DFT results

Q: What does DFT-r2SCAN give for Y3PdCu3 in Imm2?
A: The interband ε2 (0.5 eV) is 75, the interband ε2 (0.75 eV) is 54, the interband ε2 (1 eV) is 46, the interband ε2 (1.25 eV) is 34, the interband ε2 (1.5 eV) is 21 and the interband ε2 (2 eV) is 9.5.

Q: What does r²SCAN+rVV10 give for Cd2HgSe3 in #9?
A: The electrons per atom (filled shells, Hg 5d) is 10, the band centre from the valence band top (filled shells, Hg 5d) is -6.33 eV, the electrons per atom (filled shells, Cd 4d) is 10, the band centre from the valence band top (filled shells, Cd 4d) is -8.02 eV, the electrons per atom (filled shells, Se 4p) is 5.1 and the band centre from the valence band top (filled shells, Se 4p) is -2.18 eV.

Q: What does r²SCAN+rVV10 give for GaTe4Zr2 in #10?
A: The reflectance (450 nm) is 31 %, the reflectance (550 nm) is 28 %, the reflectance (633 nm) is 35 % and the reflectance (650 nm) is 37 %.

Q: What does r²SCAN+rVV10 shifted to the HSE06 gap give for Cl15CoTh6 in #229?
A: The refractive index at long wavelengths is 2.26, the electronic permittivity is 5.11, the refractive index at 589 nm is 2.15, the onset of direct absorption at 1 per μm is 1.42 eV, the calculated onset above band gap is 0.00 eV and the onset of direct absorption at 10 per μm is 1.63 eV.

Task: estimate the DFT-r2SCAN result for NaZn5 in P6/mmm.
Answer: interband ε2 (3 eV) 13 and interband ε2 (5 eV) 2.5

Task: estimate the r²SCAN+rVV10 result for HgRbTe3Y in #63.
Answer: energy of formation -1.2 eV per atom

Task: estimate the DFT-r2SCAN result for AgYZn10 in #47.
Answer: plasma frequency 5.27 eV, rms Fermi velocity 7.78 ×10⁵ m/s, resistivity times mean free path 15.0 ×10⁻¹⁶ Ω m², lowest plasma frequency 4.46 eV, highest plasma frequency 6.46 eV and resistivity times mean free path along best axis 11.2 ×10⁻¹⁶ Ω m²

Task: estimate the DFT-r2SCAN result for Ga6InZn2 in #123.
Answer: interband ε2 (3 eV) 5.5 and interband ε2 (5 eV) 1.4

Task: estimate the r²SCAN+U result for FLi2NiO4P in #62.
Answer: mean electron mass 19.00 electron masses

Task: estimate the DFT-r2SCAN result for Fe2Ir5Mn in #55.
Answer: largest spin moment within a sphere 3.47 μB, mean spin splitting in the top 1 eV of filled states 0.037 eV, mean spin splitting in the bottom 1 eV of empty states 0.036 eV, largest spin polarisation of a current 9 % and best other order less best altermagnet 15 meV per magnetic atom

Q: What does r²SCAN+rVV10 shifted to the HSE06 gap give for AsPaS4 in #5?
A: The calculated onset above band gap is 0.20 eV, the onset of direct absorption at 10 per μm is 2.73 eV, the direct absorption at 589 nm is 0.00 per μm and the efficiency of an ideal solar cell 0.5 μm thick by direct absorption is 14.3 %.

Task: estimate the DFT-r2SCAN result for Ca2PbPtO6 in P21/c.
Answer: energy above hull 33 meV/atom, cohesive energy 4.82 eV/atom, density 7.60 g/cm³ and formation energy with spin-orbit coupling -1.833 eV/atom

Q: What does DFT-r2SCAN give for Ru2As3 in C2/m?
A: The resistivity times mean free path along worst axis is 43.6 ×10⁻¹⁶ Ω m².

Q: What does DFT-r2SCAN give for AgF4K2Rb in #63?
A: The r2SCAN gap without the coupling is 3.16 eV.

Q: What does DFT-r2SCAN give for MgTiPt2Sb2 in I-42d?
A: The electrons per atom (filled shells, Ti 3d) is 2.8, the band centre from the valence band top (filled shells, Ti 3d) is -2.26 eV, the electrons per atom (filled shells, Pt 5d) is 9.1, the band centre from the valence band top (filled shells, Pt 5d) is -4.28 eV, the electrons per atom (filled shells, Sb 5s) is 1.7 and the band centre from the valence band top (filled shells, Sb 5s) is -10.28 eV.

Task: estimate the r²SCAN+U+rVV10 result for F3O3V2 in #8.
Answer: bulk modulus 61 GPa